| Crystal | Symmetry | System | Functional | Remark | Result |
|---|---|---|---|---|---|
| layered hexagonal Al0.67Sc0.33N (layers constrained to be planar) doped with 18.8% Mg on the cation sublattice and charge-compensated by 6.25% vacancies on the N sublattice | - | fully relaxed, single Al23Sc16Mg9N45 SQS | r2SCAN | not checked against measurements | a 3.517 Å; lattice constant c 4.289 Å |
| HfZrO4 | Pc | Li migration by the interstitial mechanism, an ordered alloy, path: the lowest for long-range travel along one line, charge +1 | PBEsol | a rival form or path lies close; not checked against measurements | lowest eigenvalue of the saddle-point elastic dipole tensor relative to the orientation-averaged ground state (positive for lattice expansion) -5.6 eV; middle principal value of the elastic dipole difference between the transition state and the orientational average of the ground state, positive for expansion 1.4 eV; maximum eigenvalue of the elastic dipole difference P_saddle − ⟨P_gs⟩, with ⟨ ⟩ the average over orientations (positive = expansive) 4.4 eV |
| a-In–Ga–Zn–O with cation ratio In:Ga:Zn = 10:1:1 | - | In atom (neighbours O at 2.17, 2.18, 2.18, 2.23, 2.25 and 2.27 Å; nearest metal In at 3.08 Å; 4.69 Å from the defect) at an O vacancy (charge +1; the missing O was bonded to 3 In; nearest metals In at 2.0 Å, In at 2.2 Å, In at 2.3 Å, In at 3.1 Å and In at 3.6 Å) | r2SCAN | a learned potential made the glass; it may ionize in a larger cell; this form is never the stable one in HSE06 | integrated s spin density within the atom's PAW sphere 0.005 electrons; p-electron spin moment of the atom within its PAW sphere 0.001 electrons; d component of the site-projected spin magnetisation (PAW sphere) 0.000 electrons |
| AlH(CH3CH(CH3)O) adsorbed on Al-terminated γ-TiAl(110) | - | - | RPBE//rev-vdW-DF2 | the same calculation in rev-vdW-DF2 missed its lab check | E_f (vs. Al(s), CH4(g), H2O(g), H2(g)) 1.21 eV |
| TaN | P-6m2 | WC-type structure, in shear on (0001) along [2-1-10], other stresses relaxed | r2SCAN | - | Ta-N bond length (most elongated bond of this type) under a shear strain of 0% 2.226 Å; Ta-N bond length (most elongated bond of this type) under a shear strain of 1.4% 2.239 Å; Ta-N bond length (most elongated bond of this type) under a shear strain of 3.5% 2.261 Å; Ta-N bond length (most elongated bond of this type) under a shear strain of 7% 2.301 Å; Ta-N bond length (most elongated bond of this type) under a shear strain of 10.5% 2.344 Å; Ta-N bond length (most elongated bond of this type) under a shear strain of 14% 2.391 Å |
| low-density a-InGaZnO4 (ρ = 5.24 g/cm³) | - | O atom (bonded to 2 In and 2 Zn at 1.99 to 2.16 Å), undefected host, quenched structure no. 2 | r2SCAN | such values missed their lab check; a learned potential made the glass | ¹⁷O quadrupole coupling C_Q (eQV_zz/h) -2.63 MHz; quadrupolar asymmetry 0.50 |
| the gas-phase ion-pair formation e⁻ + AsH2(tBu) → AsH(tBu)⁺ (rearranged) + H⁻ + e⁻ | - | - | CCSD(T)//ωB97X-D3(BJ) | not checked against measurements | thermochemical onset at 0 K 10.15 eV |
| SnO2 (P42/mnm) with P on 6.25% of the Sn sites (1.7×10²¹ cm⁻³) | - | periodic array of neutral dopants, at the undoped r2SCAN lattice, no spin-orbit coupling | r2SCAN | not checked against measurements | ε_F − ε_c for rigid undoped-host bands at matched electron concentration 1.580 eV; DOS at the Fermi level in the rigid-band approximation (undoped host, same electron density) 2.3e+21 per eV per cm³ |
| amorphous In-Ga oxide (In:Ga = 1:5) | - | Ga atom (neighbours O at 1.86, 1.87, 1.87 and 1.88 Å; nearest metal Ga at 3.04 Å; 2.17 Å from the defect) at an O vacancy holding one H (charge 0; as H on metal; the missing O was bonded to 3 Ga; nearest metals Ga at 1.7 Å, Ga at 1.9 Å, Ga at 2.2 Å, In at 3.1 Å and Ga at 3.4 Å) | LAK on r2SCAN geometries | a learned potential made the glass; this form is never the stable one in HSE06 | integrated s spin density within the atom's PAW sphere 0.001 electrons; p-electron spin moment of the atom within its PAW sphere -0.002 electrons; d component of the site-projected spin magnetisation (PAW sphere) -0.001 electrons |
| elementary step CHC* → CH* + C* over Rh(111) in the presence of 4.0 preadsorbed I* per nm² | - | A = 1.01 nm² | RPBE//rev-vdW-DF2 | not checked against measurements | reaction energy with each species adsorbed separately -0.34 eV |
| step AlCl2(ad) + [Ni(tmeda)Cl2](ad) → AlCl3(ad) + [Ni(tmeda)Cl](ad) at the Al/Ni-terminated (110) face of NiAl | - | tmeda: tetramethylethylenediamine | optB88-vdW//rev-vdW-DF2 | the same calculation in rev-vdW-DF2 missed its lab check; the saddle is only one stage's, and another may be higher; a lower minimum lies just before the saddle; DFT didn't follow the whole path | transition-state energy relative to the separately adsorbed reactants 0.23 eV |
| Pbcn HfO2 (100) slab in vacuum (6 cation layers) | - | reference cell for hkl: 4.9 × 5.7 × 5.2 Å, adsorbate loading per face: 1 H2O per 30 Å² | r2SCAN on r2SCAN+rVV10 geometries | the same calculation in r2SCAN+rVV10 missed its lab check | specific surface energy (mean of both faces, relative to the crystal and free H2O at 0 K) 1.0 J/m2; ΔE per adsorbed H2O with respect to the clean film (negative when adsorption is favored) -2.139 eV |
| gaseous BF2(NH2) | - | name: aminodifluoroborane | ωB97X-D3(BJ) | - | centre-to-ligand B–F distance 1.337 Å; B–N distance 1.398 Å; F-B-F bond angle 118 deg; θ_F-B-N 121 deg |
| aluminum nitride (AlN) | - | N_Al, charge -3, spin 1/2, about C1 symmetry, nucleus: Al with 4 N at 1.79 to 1.89 Å, 1.79 Å from the atom with the most spin | PBEsol on HSE06 geometries | the isotropic part lacks core polarization | isotropic hyperfine parameter a for ²⁷Al 55.4 MHz; axial hyperfine coupling constant b of ²⁷Al with A∥ = a + 2b 6.94 MHz |
| bare Cu(111) surface | - | bis(ethylcyclopentadienyl)ruthenium adsorbed on a full inhibitor layer of CF3COOH (bound by CF3COOH → C2O2F3* + ½ H2; 6.1 per nm²), less one molecule per cell,, supercell area of 1.48 nm² | transition-state theory on r2SCAN+rVV10 | not checked against measurements; the adsorbed precursor is ionized, so this holds only at about one per cell; with estimated vibrations | molecular desorption activation energy from the local Arrhenius slope at 250 °C 1.00 eV; base-10 logarithm of the Arrhenius A factor for non-dissociative desorption in s⁻¹ at 250 °C 18.2; lg(k_des/s⁻¹), molecular desorption, T = 150 °C 6.4; lg(k_des/s⁻¹), molecular desorption, T = 250 °C 8.6; lg(k_des/s⁻¹), molecular desorption, T = 350 °C 10.2 |
| VZn3 | Pm-3m | - | RPBE//rev-vdW-DF2 | not checked against measurements | ΔH_f(298 K), harmonic approximation -0.033 eV atom⁻¹ |
| gas-phase dissociative ionization e⁻ + GaMe(NMe2) → Ga(NMe2)⁺ + CH3 + 2 e⁻ | - | - | B2GP-PLYP-D3(BJ)//ωB97X-D3(BJ) | not checked against measurements | thermochemical onset at 0 K 8.49 eV |
| perovskite-type SrTiO3 | - | film orientation: (111), biaxial strain: -2%, SG: P-1, axes: pseudocubic a ≤ b ≤ c, T: 0 K, single domain, constant strain | LDA | the same calculation in r2SCAN+rVV10 missed its lab check; omits the quantum motion that keeps real SrTiO3 non-polar | cross-plane relative permittivity ε_r from the D–E chord between ±1 MV/cm 175; induced out-of-plane polarisation at a field of 1 MV/cm 15.43 μC/cm2; stored energy density at an out-of-plane field of 1 MV/cm 6.90 J/cm³ |
| Si–C bond cleavage in the SiC or SiCO cluster model Si(OH)F2-CH2SiH3 by HF in aqueous solution | - | 3 additional explicit water molecules, 1 M etchant, associative mechanism | r2SCAN-D4/SMD//B3LYP-D4 | this method missed its lab check; the change with temperature is unreliable | base-10 logarithm of the per-bond Eyring rate in s⁻¹ at 80 °C and an etchant concentration of 1 mol L⁻¹ -7.9 |
| Mg_In with added H near the a-Al2O3/a-In3GaZn2O8 interface | - | in the amorphous In3GaZn2O8, 2.4 Å away from interface 1 | r2SCAN | one site in one model; not checked against measurements | energy released on binding a free H atom, with the defect in charge state 0 both before and after 5.04 eV; binding energy of H relative to a free H atom (positive if bound), Fermi level at midgap of amorphous In3GaZn2O8 4.74 eV; dissociation energy for release of a free H atom, E_F = E_CBM of a-In3GaZn2O8 4.15 eV |
| perovskite BaZrO3 | - | (110) film at -2% biaxial strain, space group Imma, pseudocubic axes a ≤ b, single domain at 0 K and fixed strain | PBEsol | not checked against measurements | cross-plane relative permittivity ε_r from the D–E chord between ±1 MV/cm 46.0; induced out-of-plane polarisation at a field of 1 MV/cm 3.98 μC/cm2; stored energy density at an out-of-plane field of 1 MV/cm 1.98 J/cm³ |
| atomic F on bare beta-Mo2N(001) | - | 0.69/nm² coverage | r2SCAN+rVV10 | the surface is metastable, as it has a lower form; a bond of the surface opens | adsorbate charge state from Bader charge analysis (net charge, electron gain negative) -0.69 e; change in work function on adsorption (ΔΦ) 0.22 eV; magnitude of the net Hirshfeld spin moment on the adsorbate 0.00 Bohr magnetons |
| P21/c HfO2 with 6.25% of the cations replaced by Sc and 6.25% by Nb | - | fully relaxed, single Hf28Sc2Nb2O64 SQS | r2SCAN+rVV10 | - | effective CN of O 3.4; average bond distance of O to its bonded neighbors 2.120 Å |
| supported Ag_3 cluster on bare GaN(10-10) | - | unreacted with the surface | PBEsol | the same calculation in r2SCAN+rVV10 missed its lab check | energy of the heaped or upright form less the flat-lying form 0.61 eV |